Computed values

La13Cs11N2Se3S20 (space group Pm); DD-r²SCANH with spin-orbit coupling; calculated energy gap: 2.65 eV
Th2CBi2 (space group R-3m); r²SCAN+rVV10; cell volume per atom: 28.0 A^3/atom